Computed values

crystal & symmetry & system & functional & remark & result \\
\hline
AgSn5Sb4 & I4/mmm & - & HISS & - & theoretical bandgap energy 0.00 eV \\
HfTiPd & Pnma & - & vdW-DF-cx & doubtful: it includes the strain energy of another functional's geometry & formation energy from the elements -0.38 eV atom⁻¹ \\
monoclinic MnNi$_{5}$Pt$_{6}$ & P2/m & - & hybrid DFT (HSE06) & - & net spin moment 0.99 Bohr magnetons per atom \\
beta-Mn-type Ag$_{2}$Pd$_{3}$S & - & $\mathrm{S_{Pd}}^{0}$ defect, 24-atom cell, from the pure elements & MS-PBEl & doubtful: it includes the strain energy of another functional's geometry & energy of formation 1.58 eV \\
AlB2-type B$_{2}$V & - & $\mathrm{Cr_{V}}$ defect, 1 in 8 & MACE-MPA-0 (machine-learned potential) & - & ΔE$_{sub}$ 1.13 eV \\
rhombohedral I$_{6}$In$_{2}$RbY & R3 & - & DFT (PBEsol) & - & stiffness matrix element C33 11.46 GPa; stiffness matrix element C44 4.43 GPa; Poisson's ratio (Voigt–Reuss–Hill average) 0.417; polycrystalline longitudinal sound velocity 1.837 km s⁻¹; shear sound speed (polycrystalline) 0.694 km s⁻¹; Debye temperature from elastic constants 65.71 K \\
Rb2InBiBr4Cl2 & P1 & - & DFT (r2SCAN) & - & theoretical bandgap energy 1.72 eV \\
YInO3 & P63cm & P substituting for O (site 3 of 4), 1 in 18 & SevenNet-0 (machine-learned potential) & - & ΔE$_{sub}$ 6.00 eV \\
SrPd6Sb4 & P-6m2 & Eu substituting for Sr, 1 in 6 & DFT (r2SCAN) & doubtful: it includes the strain energy of another functional's geometry & ΔE$_{sub}$ -0.28 eV \\
tetragonal Cl$_{2}$Rb(1 0 0) slab & I4/mmm & 4.5 Å film & HISS & - & CBM depth below vacuum 2.86 eV \\
rhombohedral CdCl$_{6}$Na$_{2}$Pb & R3 & $\mathrm{Pb_{Na}}^{0}$ defect (site 2 of 2), 30-atom cell, from the pure elements & PET-OMat-S (machine-learned potential) & - & energy of formation 2.65 eV \\
rhombohedral GeNiO$_{3}$ & R-3 & - & DFT (PBEsol) & - & maximum local spin moment 1.568 Bohr magnetons \\
triclinic F$_{12}$NiV$_{2}$ & P-1 & $\mathrm{Va_{V}}^{0}$ defect, 45-atom cell & DD-r²SCANH & - & theoretical E$_{gap}$ (HOMO-LUMO) 2.373 eV; maximum local spin moment 1.988 Bohr magnetons \\
hexagonal NiP$_{2}$Zr$_{2}$ & P6$_{3}$/mmc & - & MACE-MPA-0 (machine-learned potential) & - & volume 16.2 Å^3/atom \\
BaUSi2O8 & Cmcm & neutral H interstitial, 24-atom cell & DFT (PBEsol) & doubtful: differences from other cells or methods may come from unequal k-meshes, smearings or other settings & maximum local spin moment 0.594 Bohr magnetons \\
tetragonal LaMg$_{2}$Zn$_{2}$(1 0 0) slab & I4/mmm & 4.3 Å film & DFT (PBEsol) & - & D(E) averaged from about 0.2 eV below to about 0.2 eV above E$_{F}$ 1.032 states/eV per atom \\